Calculated properties

Within r2SCAN+rVV10, KTlGeTe5 in I4/mcm, #140 is found to have a modulus of rigidity (G) of 12 GPa and a Young's modulus E of 32 GPa.
Within r2SCAN+rVV10, the (210) CuAu-ordered GaSb0.5As0.5 surface is found to have a surface energy σ of 0.8 J/m2.
Within r2SCAN, MnPt7N16 in R-3 is found to have a modulus of rigidity (G) of 195 GPa and a Young's modulus E of 482 GPa.
Gd12Nb3PO28 in C2/m, #12 was studied in r2SCAN (remark: the magnetic order is undecided), where its magnetic moment per atom equals 0.6 μB per atom.